[binary-encounter-Bethe (BEB) theory on Hartree-Fock orbitals with an ωB97M-V threshold] gaseous SiMe3(nBu), name: butyltrimethylsilane (remark: not checked against measurements): total electron-impact ionization cross section at 10 eV = 0.0350 Å², total electron-impact ionization cross section at 12 eV = 0.419 Å², total electron-impact ionization cross section at 15 eV = 2.17 Å², total electron-impact ionization cross section at 20 eV = 7.44 Å², total electron-impact ionization cross section at 30 eV = 15.1 Å², total electron-impact ionization cross section at 50 eV = 21.4 Å²
[binary-encounter-Bethe (BEB) theory on Hartree-Fock orbitals with an ωB97M-V threshold] gaseous Ge(O)Me, name: methyloxogermanium (remark: not checked against measurements; its ionization threshold is unsure): total electron-impact ionization cross section at 10 eV = 0.172 Å², total electron-impact ionization cross section at 12 eV = 0.580 Å², total electron-impact ionization cross section at 15 eV = 1.25 Å², total electron-impact ionization cross section at 20 eV = 2.84 Å², total electron-impact ionization cross section at 30 eV = 5.17 Å², total electron-impact ionization cross section at 50 eV = 7.03 Å²
[binary-encounter-Bethe (BEB) theory on Hartree-Fock orbitals with an ωB97M-V threshold] gaseous B(NH2)3, name: triaminoborane (remark: not checked against measurements): total electron-impact ionization cross section at 10 eV = 0.242 Å², total electron-impact ionization cross section at 12 eV = 0.807 Å², total electron-impact ionization cross section at 15 eV = 1.69 Å², total electron-impact ionization cross section at 20 eV = 3.49 Å², total electron-impact ionization cross section at 30 eV = 6.44 Å², total electron-impact ionization cross section at 50 eV = 9.07 Å²
[binary-encounter-Bethe (BEB) theory on Hartree-Fock orbitals with an ωB97M-V threshold] gaseous RuEt(CO)2, name: dicarbonyl(ethyl)ruthenium (remark: not checked against measurements; Hartree-Fock's electronic state may differ from DFT's): total electron-impact ionization cross section at 10 eV = 0.208 Å², total electron-impact ionization cross section at 12 eV = 0.964 Å², total electron-impact ionization cross section at 15 eV = 2.31 Å², total electron-impact ionization cross section at 20 eV = 5.17 Å², total electron-impact ionization cross section at 30 eV = 10.1 Å², total electron-impact ionization cross section at 50 eV = 14.5 Å²
[binary-encounter-Bethe (BEB) theory on Hartree-Fock orbitals with an ωB97M-V threshold] gaseous GeMe(NMe2), name: (dimethylamido)(methyl)germanium (remark: not checked against measurements): total electron-impact ionization cross section at 10 eV = 0.549 Å², total electron-impact ionization cross section at 12 eV = 1.36 Å², total electron-impact ionization cross section at 15 eV = 2.73 Å², total electron-impact ionization cross section at 20 eV = 5.90 Å², total electron-impact ionization cross section at 30 eV = 10.4 Å², total electron-impact ionization cross section at 50 eV = 13.9 Å²
[binary-encounter-Bethe (BEB) theory on Hartree-Fock orbitals with an ωB97M-V threshold] gaseous MgCl(SMe), name: chloro(methanethiolato)magnesium (remark: not checked against measurements): total electron-impact ionization cross section at 10 eV = 0.214 Å², total electron-impact ionization cross section at 12 eV = 0.926 Å², total electron-impact ionization cross section at 15 eV = 2.84 Å², total electron-impact ionization cross section at 20 eV = 5.97 Å², total electron-impact ionization cross section at 30 eV = 9.79 Å², total electron-impact ionization cross section at 50 eV = 12.4 Å²
[binary-encounter-Bethe (BEB) theory on Hartree-Fock orbitals with an ωB97M-V threshold] gaseous TeCl(SMe), name: chloro(methanethiolato)tellurium (remark: not checked against measurements): total electron-impact ionization cross section at 10 eV = 0.409 Å², total electron-impact ionization cross section at 12 eV = 1.33 Å², total electron-impact ionization cross section at 15 eV = 3.31 Å², total electron-impact ionization cross section at 20 eV = 6.78 Å², total electron-impact ionization cross section at 30 eV = 11.2 Å², total electron-impact ionization cross section at 50 eV = 14.2 Å²
[binary-encounter-Bethe (BEB) theory on Hartree-Fock orbitals with an ωB97M-V threshold] gaseous Si(nBu)F2, name: butyldifluorosilicon (remark: not checked against measurements): total electron-impact ionization cross section at 10 eV = 0.189 Å², total electron-impact ionization cross section at 12 eV = 0.406 Å², total electron-impact ionization cross section at 15 eV = 1.23 Å², total electron-impact ionization cross section at 20 eV = 3.86 Å², total electron-impact ionization cross section at 30 eV = 8.62 Å², total electron-impact ionization cross section at 50 eV = 13.0 Å²
[binary-encounter-Bethe (BEB) theory on Hartree-Fock orbitals with an ωB97M-V threshold] gaseous Si(allyl)Cl3, name: (allyl)trichlorosilane (remark: not checked against measurements): total electron-impact ionization cross section at 10 eV = 0.0396 Å², total electron-impact ionization cross section at 12 eV = 0.352 Å², total electron-impact ionization cross section at 15 eV = 1.81 Å², total electron-impact ionization cross section at 20 eV = 6.00 Å², total electron-impact ionization cross section at 30 eV = 12.1 Å², total electron-impact ionization cross section at 50 eV = 17.3 Å²
[binary-encounter-Bethe (BEB) theory on Hartree-Fock orbitals with an ωB97M-V threshold] gaseous MoCl2(NCMe), name: (acetonitrile)dichloromolybdenum (remark: not checked against measurements; Hartree-Fock's electronic state may differ from DFT's): total electron-impact ionization cross section at 10 eV = 0.121 Å², total electron-impact ionization cross section at 12 eV = 0.416 Å², total electron-impact ionization cross section at 15 eV = 1.89 Å², total electron-impact ionization cross section at 20 eV = 5.53 Å², total electron-impact ionization cross section at 30 eV = 10.7 Å², total electron-impact ionization cross section at 50 eV = 15.0 Å²
[binary-encounter-Bethe (BEB) theory on Hartree-Fock orbitals with an ωB97M-V threshold] gaseous MoCl2(OEt), name: dichloro(ethoxo)molybdenum (remark: not checked against measurements; Hartree-Fock's electronic state may differ from DFT's): total electron-impact ionization cross section at 10 eV = 0.110 Å², total electron-impact ionization cross section at 12 eV = 0.333 Å², total electron-impact ionization cross section at 15 eV = 1.78 Å², total electron-impact ionization cross section at 20 eV = 5.51 Å², total electron-impact ionization cross section at 30 eV = 10.9 Å², total electron-impact ionization cross section at 50 eV = 15.5 Å²
[binary-encounter-Bethe (BEB) theory on Hartree-Fock orbitals with an ωB97M-V threshold] gaseous AlH(CF3), name: hydrido(trifluoromethyl)aluminium (remark: not checked against measurements): total electron-impact ionization cross section at 10 eV = 0.236 Å², total electron-impact ionization cross section at 12 eV = 0.524 Å², total electron-impact ionization cross section at 15 eV = 1.06 Å², total electron-impact ionization cross section at 20 eV = 2.15 Å², total electron-impact ionization cross section at 30 eV = 4.35 Å², total electron-impact ionization cross section at 50 eV = 6.50 Å²